First-principles data

Calculations on the first transition state in the aqueous oxidation of the Si-Si bond of SiH2(OH)-SiH3 (a cluster model of silicon) by peracetic acid with HF (3 further explicit waters, etchant at 1 mol/L, its parts already together, multistep oxidation; at this point: Si-O forms and H transfer) with ωB97M-V/SMD//B3LYP-D4 yield a WBI(Si–Si_leaving) of 0.94, a q_IAO(central Si) of 0.88 e, a leaving Si atom charge (IAO) of 0.33 e and a Si-O Wiberg bond order (forming bond) of 0.24.
With PBEsol, we obtain for F at the (21-31) twin boundary in hcp Ru (one solute atom per 0.93 nm²) (remark: only its sign in r2SCAN was checked against measurements) a Rice-Wang ΔW_sep per solute, most favorable free-surface site on either side of the fracture (< 0 embrittling) of -3.64 eV.
Calculations on an Ir substitutional on Cd (Ir_{Cd}) in cubic cadmium monosulfide (No. 216) with r2SCAN (remark: this charge state isn't settled) yield a d_min(Ir–S), q = +1 of 2.30 Å and an iridium displacement from the lattice site in the +1 charge state of 0.02 Å.
With r2SCAN, we obtain for Zr migration by the vacancy mechanism in NbN (P-6m2) (on Nb's site, paired with a vacancy of Nb) (remark: not checked against measurements; activation energies built on it missed their lab check) a barrier to migration parallel to the (001) plane of 3.13 eV, an upper-bound activation energy for migration in three dimensions of 3.29 eV and a peak energy of the highest impurity–vacancy exchange step, measured from the most strongly bound impurity–vacancy pair of 2.44 eV.
With r2SCAN, we obtain for an O atom (neighbours Ga at 1.84 Å (which has 4 O), Ga at 1.92 Å (4 O), In at 2.18 Å (5 O); 3.68 Å from the defect) at an O vacancy holding one H (charge +1; as H on metal; the missing O was bonded to 1 In and 2 Ga; nearest metals In at 1.6 Å, Ga at 1.9 Å, Ga at 3.2 Å, In at 3.2 Å and Ga at 3.3 Å) in amorphous In-Ga mixed oxide with a molar In-to-Ga ratio of 2:1 (remark: such values missed their lab check; a learned potential made the glass; includes a lasting rearrangement of the glass) a ¹⁷O quadrupolar coupling constant C_Q of 5.16 MHz and an EFG asymmetry parameter η of 0.40.
With rev-vdW-DF2, we obtain for the band of the antisymmetric N-C stretch of CH3 bonded to N (mixed with the rock of CH3 bonded to N; the lower in wavenumber of 2 such; one mode per cell) at the reacting site after the step O-HfCl3* + Me2NNH2 → O-HfCl2(NHNMe2)* + HCl (earlier: HfCl4 binds at O-H and loses Cl as HCl) on α-cristobalite SiO2(101) with 4.9 single silanols per nm² (1.6 nm² cell) (remark: such values missed their lab check in r2SCAN+rVV10; the product may have lower forms) a harmonic frequency of 984 cm⁻¹.
With HSE06 on r2SCAN geometries, we obtain for an O atom (bonded to 2 Ga and 2 Zn; 3.67 Å from the defect) at interstitial H (charge -1; as a hydroxyl; nearest metals Ga at 2.5 Å, Zn at 2.5 Å, In at 3.0 Å, In at 3.0 Å and Ga at 3.0 Å) in amorphous phase of In-Ga-Zn-O with 1:3:6 cation stoichiometry (remark: such values missed their lab check; a learned potential made the glass; it may ionize in a larger cell; metals trap two of the electrons, and in HSE06 such forms are almost never as stable as charge +1) a ¹⁷O quadrupolar coupling constant C_Q of 2.09 MHz.
Calculations on an O atom (bonded to 2 In and 2 Zn; 3.57 Å from the defect) at an O vacancy (charge 0; the missing O was bonded to 3 In; nearest metals In at 1.9 Å, In at 2.0 Å, In at 2.6 Å, Ga at 2.7 Å and Ga at 3.2 Å) in amorphous phase of In-Ga-Zn-O with 2:1:3 cation stoichiometry with r2SCAN (remark: such values missed their lab check; a learned potential made the glass) yield a ¹⁷O quadrupolar coupling constant C_Q of -1.84 MHz and an EFG asymmetry parameter η of 0.56.
With LC-ωPBE-D3(BJ)/SMD//B3LYP-D4, we obtain for the reaction Si(OH)2(CH3)(OSiH3) + NH2OH → CH4 + Si(OH)2(ONH2)(OSiH3) in aqueous solution (non-ionized species at 1 mol·L⁻¹ in pure water, solvent not modeled explicitly) (remark: checked against only a few measurements) a free energy of reaction ΔG_r (T = 25 °C) of -79.9 kJ/mol.
With rev-vdW-DF2, we obtain for the reaction AlH3(N(CH3)3)* → AlH3* + N(CH3)3* on Al/Co-terminated CoAl(110) precovered with 3.3 PF3 per nm² (lateral cell area: 0.91 nm²) (remark: this method missed its lab check on clean surfaces' barriers; no saddle, and the path may rise further) an activation energy along the proposed path, from the adsorbed reactant of 1.05 eV and an E_max(proposed path) − E(gas-phase reactant) of -2.38 eV.
With TASK, we obtain for interstitial O near the interface of ZrO2/SiO2 on Si(001) (0.6 Å into the Si from interface 1, the upper (001) face of Si against SiO2, bonded to 2 Si at charge 0) (remark: one site in one model; shallow levels aren't counted; the defect moves or rebonds away from this site) a charge state of lowest formation energy over the whole Si band gap of 0.00 e.
Calculations on a surface O atom (bonded to 2 Ga; 1.0 Å below the adsorbate-free surface's top heavy atom) beside the adsorbed product of the step O-H* + O-Ta(NMe2)4* → (O)2Ta(NMe2)3* + HNMe2 (earlier: Ta(NMe2)5 binds at O-H and loses NMe2 as HNMe2) on non-crystalline InGaZnO4 carrying 6.9 OH per nm² of surface (at a coverage of 0.86/nm²) with HSE06 ΔSCF on r2SCAN+rVV10 geometries (remark: its lab check passed, but had no case like this; one small patch, and a learned potential made the glass; the surface is metastable, as it has a lower form; the product may have lower forms) yield an E_B(O 1s) (adsorbate-free surface E_vac = 0, calibrated to one experimental line) of 534.99 eV and an O 1s binding energy shift relative to the substrate peak of 0.46 eV.
With rev-vdW-DF2, we obtain for the reaction Ir(MeCp)(chd)* → Ir(cyclo[C(CH2)CHCHCHCH])(chd)* + H* on Ir(211) precovered with 1.6 (MeCp) per nm² (1.82 nm² cell, chd: 1,3-cyclohexadiene) (remark: this method missed its lab check on clean surfaces' barriers) a transition-state energy referenced to the vapour-phase reactant of -2.21 eV and an E_TS(covered) − E_TS(clean), both relative to the gas phase of 1.28 eV.
Calculations on cleavage on the (110) plane of iridium(IV) oxide (No. 136) (structure type: rutile, bulk interlayer distance at the cut: 0.74 Å, termination: O on each side) with RPBE on rescaled r2SCAN geometries (remark: not checked against measurements; may be of another magnetic state) yield a work of cleavage into two relaxed (1×1) surfaces of 2.43 J m⁻², an unrelaxed work of separation (both surfaces combined) of 2.62 J m⁻² and an ideal cleavage strength (rigid separation, estimated at the opening where the r2SCAN stress peaks) of 26.3 GPa.
With RPBE on r2SCAN geometries, we obtain for the recoil ejection of HfF from the surface of rearranged form of amorphous HfO2 with F, then modified (O replaced by 2 F: 1.7 per nm²) (kick along the outward surface normal applied to HfF as a unit, 1 Hf-O and 6 Hf-F surface bonds, Hf 1.76 Å beneath the topmost atom, 1.19 nm² supercell, T = 0 K) (remark: not checked against measurements; a learned potential made the glass) an unrelaxed removal energy of neutral HfF (all atoms fixed) of 18.92 eV.
With binary-encounter-Bethe (BEB) theory on G0W0 levels//ωB97X-D3(BJ), we obtain for gaseous SiCl2(OSiMe3) (name: dichloro(trimethylsiloxo)silicon) (remark: not checked against measurements) a total electron-impact ionization cross section at 10 eV of 0.103 Å², a total electron-impact ionization cross section at 12 eV of 0.521 Å², a total electron-impact ionization cross section at 15 eV of 2.86 Å², a total electron-impact ionization cross section at 20 eV of 8.62 Å², a total electron-impact ionization cross section at 30 eV of 16.5 Å² and a total electron-impact ionization cross section at 50 eV of 22.7 Å².
Calculations on CH2CHCHCH2 adsorbed on the Rh(100) surface with optB88-vdW//rev-vdW-DF2 (remark: the same calculation in rev-vdW-DF2 missed its lab check on binding energies) yield an adsorption Gibbs free energy ΔG_ads(T, p) at T = 200 °C and p = 10 Pa, harmonic approximation of -1.30 eV, an adsorption Gibbs free energy ΔG_ads(T, p) at T = 300 °C and p = 10 Pa, harmonic approximation of -1.03 eV and an adsorption Gibbs free energy ΔG_ads(T, p) at T = 400 °C and p = 10 Pa, harmonic approximation of -0.75 eV.
Calculations on the HfH(CH3O)3 + SiH4 → HfH2(CH3O)2 + SiH3OCH3 ligand-exchange transition state in the gas phase (on the S = 0 spin surface) with ωB97X-D3(BJ) yield a distance between the Si and O atoms of the bond being made of 1.84 Å and a MBO of the forming Si–O bond of 0.60.
With LDA, we obtain for Pca2₁ Hf0.5Zr0.5O2:C (1.56% anion-site substitution, 1.56% of O sites vacant for charge compensation) (stress-free cell, one SQS of composition Hf16Zr16CO62, uniform +P to -P reversal, polar ↔ spacer layers) (remark: not checked against measurements; the band's highest image may be no saddle) a transition-state energy for polarization switching, relative to the initial polar state of 43.1 meV per formula unit.
With HSE06-D3(BJ)//r2SCAN+rVV10, we obtain for the etch step (*GeH)(*Si)2Si(OH) + HBr(g) → (*GeH)(*Si)2SiBr + H2O(g) (HBr replacing OH) on Si0.5Ge0.5(100) with each Si–Ge dimer capped by OH at Si and H at Ge, alternating sides along the row (Si site with initial bond lengths Si–O 1.66 Å, Si–Si 2.35 and 2.36 Å, Si–Ge 2.47 Å, cleavage of the 1.66 Å bond, 1.22 nm² surface cell) (remark: r2SCAN+rVV10 missed its lab check on barriers; one random arrangement of the alloy) an intrinsic activation barrier (referenced to the adsorbed reactants) of 0.62 eV, a transition-state energy minus the sum of the isolated reactant energies of 0.14 eV and an E_a,rev (from adsorbed products) of 0.95 eV.
With r2SCAN, we obtain for V_O+H near the SiO2/4H-SiC polar-face interfaces (3.1 Å into the amorphous SiO2 from interface 1, the Si face (0001) of 4H-SiC against SiO2) (remark: one site in one model; one charge is only metastable; the passivant doesn't stay bonded at the defect; the same calculation in HSE06 missed its lab check) an ε(+3/+1) − E_VBM, 4H-SiC of -0.66 eV and an ε(+2/+1) − E_VBM, 4H-SiC of -1.46 eV.
With HSE06 at r2SCAN's lattice, we obtain for the B-In pair (B_{Ga}–In_{Ga}) in gallium mononitride (charge 0, C1 symmetry, local vibrational mode: the highest of 7 found about its light atoms) (remark: the defect has a further local mode, which wasn't calculated; may lie within the host's longitudinal optical band) a harmonic vibrational frequency of 800 cm⁻¹.
Calculations on interstitial H in amorphous SnO2 (156-atom sample no. 4, Fermi level at the conduction band minimum, against ½H2) with HSE06 (remark: a learned potential made the glass; not checked against measurements; includes a lasting rearrangement of the glass) yield a formation energy of a hydroxyl with two nearby trapped electrons at the most stable site in charge state -1 of -0.84 eV.
Calculations on an isolated Pb adatom on Cl-covered Si(111) (Cl bound 1:1 to the top-layer Si atoms) with transition-state theory on HSE06//r2SCAN+rVV10 with r2SCAN+rVV10's prefactor (remark: the same calculation in r2SCAN+rVV10 missed its lab check on barriers; the program warned about an electronic state) yield a hopping rate per path in the easiest direction at 25 °C of 350000 s⁻¹, a hopping rate per path in the easiest direction at 100 °C of 8.3e+06 s⁻¹, a hopping rate per path in the easiest direction at 250 °C of 3.1e+08 s⁻¹ and a hopping rate per path in the easiest direction at 400 °C of 2.3e+09 s⁻¹.
Calculations on a Si vacancy defect near the (111) Si/SiO2 interface (4.9 Å into the Si from interface 1, at a site bonded to 4 Si) with HISS (remark: one site in one model; one charge is only metastable; a nearby site is lower; a lower state of another sort isn't counted; the defect moves or rebonds away from this site; the same calculation in HSE06 missed its lab check) yield a -1/-2 trap level above the silicon valence band edge of 1.51 eV.
Calculations on an O atom (neighbours Zn at 2.04 Å (which has 4 O), In at 2.11 Å (5 O), In at 2.19 Å (5 O), In at 2.33 Å (6 O)) in amorphous In-Zn mixed oxide with a molar In-to-Zn ratio of 1:2 (defect-free quenched configuration #2, spectral broadening 1 eV, measured ZnO peak used as the energy calibration standard) with LAK with a full core hole on r2SCAN geometries (remark: not checked against measurements; a learned potential made the glass) yield a peak absorption cross section at the oxygen K edge (1st peak out of 2) of 0.99 Mb and an absolute height of the 2nd of 2 peaks in the oxygen K-edge absorption spectrum of 0.72 Mb.
With rev-vdW-DF2, we obtain for a 3-atom Co nanocluster on β-Si3N4(10-10) whose surface holds 4.5 NH2 and 4.5 NH per nm² (lowest-lying isomer found, unreacted with the support) (remark: the same calculation in r2SCAN+rVV10 missed its lab check; may include a change of the surface itself; an atom lies within the surface; the flat form isn't level) an energy gain per atom on clustering of isolated adatoms (positive if clustering is favorable) of 1.48 eV, a single-atom removal energy, referenced to an isolated adatom on the surface of 2.28 eV, a formation energy per atom relative to the bulk metal of 2.52 eV and an average binding energy per atom of the supported cluster, free-atom reference (positive = bound) of 2.65 eV.
With r2SCAN on r2SCAN+rVV10 geometries, we obtain for 2H-MoSe2 (space group P63/mmc) with Sb replacing 1% of the Se atoms (3.2×10²⁰ cm⁻³) (layered bulk crystal, periodic neutral dopants, pristine r2SCAN+rVV10 cell, no SOC) (remark: not checked against measurements) a VBM position above E_F of 0.159 eV and a conduction band edge energy measured from the Fermi level of 1.131 eV.
With CCSD(T)//ωB97X-D3(BJ), we obtain for gaseous ZnMe(OAc) (name: (acetato)(methyl)zinc) (remark: not checked against measurements; the ion is at best metastable) an EA_adiab of -0.07 eV and an anion VDE of 1.06 eV.
Calculations on the C-C pair (C_{Si}–C_{Si}) in 4H-carborundum (No. 186) (4H polytype, charge +2, on the Si site with 4 C at 1.88 to 1.89 Å, atom: C with 4 C at 1.49 to 1.85 Å, part of the defect) with r2SCAN yield a ground-state Bader charge of C of 0.06 e.
Calculations on Hf0.5Zr0.5O2:(Mg,W) in the polar Pca2₁ phase, on 3.12% and 3.12% of cation sites respectively (stress-free, single Hf15Zr15MgWO64 special quasirandom structure, collective polarization reversal through the nonpolar tetragonal intermediate) with r2SCAN+rVV10 (remark: not checked against measurements; the tetragonal structure is no minimum here, so the path may pass by others) yield a transition-state energy for polarization switching, relative to the initial polar state of 54.3 meV per formula unit, a ΔE between final and initial polarization states, E_final − E_initial, with dopants kept on their original sites of 0.0 meV per formula unit and a spontaneous polarization P_s (half the switched charge along c) of 53.2 μC/cm2.
With transition-state theory with Eckart tunneling on PW6B95-D3(BJ)//ωB97X-D3(BJ), we obtain for the exchange reaction BH2Br(g) + SiH4(g) → BH3(g) + SiH3Br(g) (remark: not checked against measurements) a log10 k_HPL at 100 °C (k in cm³/molecule/s) of -18.7, a log10 k_HPL at 200 °C (k in cm³/molecule/s) of -17.4, a log10 k_HPL at 300 °C (k in cm³/molecule/s) of -16.6 and a log10 k_HPL at 400 °C (k in cm³/molecule/s) of -15.9.